Simulation summary

formula, system, theory, remark, A_iso(⁹³Nb) [MHz]
monoclinic ZrO2, "pair made of a Nb dopant on a Zr site and an O self-interstitial (Nb_{Zr}–O_{i}), charge -2, spin 1/2, about C1 symmetry, nucleus: Nb with 8 O at 2.04 to 2.39 Å, part of the defect and with the most spin", DD-PBE0 on HSE06 geometries, "transition-metal guests' couplings missed their lab check; much of the isotropic part may be the PAW potential's error; the PAW potential put a test molecule's isotropic part far off; the orbital term is left out, and may be large", -234